First-principles data

compound	case	theory	remark	result
defect complex V_O + 2 H near the heterointerface of an amorphous La<sub>2</sub>O<sub>3</sub> film on amorphous SiO<sub>2</sub>	6.0 Å into the a-SiO<sub>2</sub> from interface 1	HSE06	one site in one model; the passivant doesn't stay bonded at the defect; includes a wider rearrangement of the stack; an unsure charge correction; this method missed its lab check	(+4/0) charge transition level above the VBM of amorphous La<sub>2</sub>O<sub>3</sub> 0.86 eV
V_O near the a-La<sub>2</sub>O<sub>3</sub>/a-HfO<sub>2</sub> interface	z = 5.7 Å into a-La<sub>2</sub>O<sub>3</sub> (z = 0 at interface 1), bonding neighbors: 4 La	HSE06	one site in one model; a metastable level; the glass itself may hold the carrier; the defect moves or rebonds away from this site; a nearby site is lower; a lower state of another sort isn't counted; not converged with the cell's size; a lower structure may be missing; this method missed its lab check	(+2/+1) charge transition level above the VBM of amorphous La<sub>2</sub>O<sub>3</sub> 4.22 eV; CTL (+2/+1) depth below the a-La<sub>2</sub>O<sub>3</sub> CBM 0.51 eV; (+2/+1) charge transition level above the VBM of amorphous HfO<sub>2</sub> 4.93 eV; CTL (+2/+1) depth below the a-HfO<sub>2</sub> CBM 0.62 eV